DFT results

A neutral B interstitial in orthorhombic PuOsB4 [Cmmm, #65] (24-atom supercell, elemental reference states) was studied in HSE06 hybrid DFT (remark: not the ground state; doubtful: it includes the strain energy of another functional's geometry), where its E_form equals 3.9 eV.
A (010)-oriented surface of monoclinic AgCdGaTe3 [Cm, #8] (8.9 Å thick film) was studied in r2SCAN+D3(BJ), where its surface energy equals 0.3 J/m^2.
Within optPBE-vdW, a (11-20)-oriented film of NbRuCo (~8 Å thick) is found to have a density of states within about 0.2 eV of the Fermi energy of 0.795 states/eV per atom.
Within r2SCAN+SOC, hexagonal BaPt3Cu2 [P6/mmm, #191] is found to have a density of states within about 0.4 eV of the Fermi energy of 0.495 states/eV per atom.
Lu replacing Ti in geikielite (magnesium titanate) (sublattice concentration 1/8) was studied in DFT-LDA, where its net μ_spin per cell equals 0.999 μ_B and its highest spin magnetic moment among all atomic sites equals 0.093 μ_B.
monoclinic BaLaAgS3 [P2_1/m, #11] was studied in HSE06 hybrid DFT, where its ΔH_f equals -1.8 eV/atom.
trigonal CsFeMo2O8 [P-3, #147] was studied in r2SCAN meta-GGA (remark: not the ground state), where its highest spin magnetic moment among all atomic sites equals 4.075 μ_B.
Within DFT (PBEsol), the (100) surface of RhAg2F8 [C2/m] (14.5 Å film) is found to have a total magnetic moment per atom of 0.1 μ_B/atom.
A (311)-oriented surface of L12 AuCu3 [Pm-3m, #221] (6.7 Å thick film) was studied in DFT (PBEsol), where its work function equals 4.6 eV.
A (100)-oriented surface of tetragonal SrCaGe [P4/nmm, #129] (17.1 Å thick film) was studied in r2SCAN meta-GGA, where its valence band maximum below the vacuum level equals 2.9 eV.
Ag5Se [P-62m] was studied in r2SCAN+rVV10, where its density of states within about 0.4 eV of the Fermi energy equals 0.206 states/eV per atom.
K replacing Y in tetragonal yttrium disilicide (10% K-doped) was studied in HSEsol, where its density of states within about 0.4 eV of the Fermi energy equals 0.337 states/eV per atom.
Zn substituting for Cu in V5Cu [C2/m] (1 in 4) was studied in r2SCAN+SOC, where its density of states within about 0.4 eV of the Fermi energy equals 1.110 states/eV per atom.
A neutral Zn-on-Sc antisite defect (next to 1 Ni, 6 Sc and 7 Zn) in orthorhombic Sc6NiZn5 [Cmmm, #65] (36-atom supercell, elemental reference states) was studied in PET-OMAD-S (machine-learned potential), where its E_form equals 0.6 eV.
Within HSE06 hybrid DFT, a (11-20)-oriented surface of trigonal SrPb2Te3 [P-3m1, #164] (9.2 Å thick film) is found to have a surface energy of 0.3 J/m^2.
Zr replacing Ca in tetragonal CaLa5 [P4/mmm, #123] (sublattice concentration 1/4) was studied in SevenNet-l3i5 (machine-learned potential), where its substitutional energy equals 0.8 eV.
Within HSE06 hybrid DFT, a (010)-oriented surface of orthorhombic NiCu5 [Amm2, #38] (3.8 Å thick film) is found to have a work function of 4.3 eV.
Within DFT (PBEsol), Rh substituting for V in B2 VRu [Pm-3m] (1 in 16) is found to have a density of states within about 0.4 eV of the Fermi energy of 1.209 states/eV per atom.
A neutral O vacancy (4-fold site) in CaCr2HfO6 [R3] (40-atom cell, from the pure elements) was studied in r2SCAN meta-GGA, where its E_form equals 5.4 eV.
monoclinic Fe3Co8Ni2 [C2/m, #12] was studied in r2SCAN meta-GGA (remark: doubtful: it includes the strain energy of another functional's geometry), where its ΔH_f equals 0.0 eV/atom.
monoclinic AlB4N4P [Cm, #8] was studied in r2SCAN meta-GGA, where its theoretical VBM–CBM gap equals 1.0 eV.
trigonal CdZn2Se2Te [P3m1, #156] was studied in PET-OMAD-S+D3(BJ) (machine-learned potential), where its Hill-averaged shear modulus G_H equals 20.07 GPa, its Hill-averaged Young's modulus equals 53.99 GPa, its c11 equals 89.20 GPa, its c12 equals 42.96 GPa, its c13 equals 39.08 GPa and its c33 equals 102.0 GPa.
The (100) surface of U2W [I4/mmm] (6.8 Å film) was studied in PBEsol+D3(BJ), where its density of states within about 0.2 eV of the Fermi energy equals 2.207 states/eV per atom.
Ga replacing Si in cubic barium disilicide [P4_332, #212] (6.25% Ga-doped) was studied in r2SCAN meta-GGA, where its lattice parameter a equals 6.750 Å and its atomic volume change ΔΩ/Ω_0 equals 0.618 %.